First-principles data

At the GGA-PBEsol level, As4 Ge1 K3 Rb1 Sn1 (space group P1, no. 1) shows a mean electron mass of 0.16 m_e.

At the PBEsol+D3(BJ) level, ordered BeSe$_{0.4}$Te$_{0.6}$ (space group I-4m2, no. 119) shows a mean electron mass of 0.39 m_e.

At the PBEsol+D3(BJ) level, As1 Au1 Ba1 Sr1 (space group F-43m, no. 216) shows a mean electron mass of 0.10 m_e.

According to GGA-PBEsol, F4 La1 Lu3 S4 (space group Imm2, no. 44) has a mean electron mass of 0.38 m_e.

According to r²SCAN, Be3 Cd1 S3 Se1 (space group R3m, no. 160) has a mean electron mass of 0.40 m_e.

At the r²SCAN level, H1 Ir1 S1 Se1 (space group R3m, no. 160) shows a mean electron mass of 0.45 m_e.

At the r²SCAN level, Sb2Te3 (space group P21/m) (remark: doubtful: the gap is so narrow that the bands may be inverted) shows a mean electron mass of 0.11 m_e.

At the MS0 level, TaNbF8 (space group Cmmm) (remark: doubtful: the gap is so narrow that the bands may be inverted) shows a mean electron mass of 0.44 m_e.

At the GGA-PBEsol level, Ag1 O6 Sb3 (space group P2/m, no. 10) (remark: doubtful) shows a mean electron mass of 0.73 m_e.

At the TM level, La1 O8 V2 Y1 (space group I-4m2, no. 119) shows a mean electron mass of 1.19 m_e.

At the GGA-PBEsol level, Mg2Zn3CdSe4Te2 (space group P1) shows a mean electron mass of 0.11 m_e.

At the GGA-PBEsol level, K2Tl3InBr6 (space group C2) (remark: doubtful) shows a mean electron mass of 0.53 m_e.

According to rVV10, S3 Sc1 Y1 (space group C2/m, no. 12) (remark: doubtful) has a mean electron mass of 0.72 m_e.

At the WC level, LaCoPoO6 (space group P312) shows a mean electron mass of 1.22 m_e.

According to vdW-DF, Lu2 O7 Zr2 (space group C2/m, no. 12) has a mean electron mass of 0.54 m_e.

At the r2SCAN+D3(BJ)-ATM level, Cu1 Ga2 Li1 S1 Se3 (space group Cm, no. 8) shows a mean electron mass of 0.17 m_e.